We ran DFT-PBEsol on Al substituting for Sn in SnGe5Si2 (I-4) (1 in 5) and found that its substitution energy is 0.17 eV.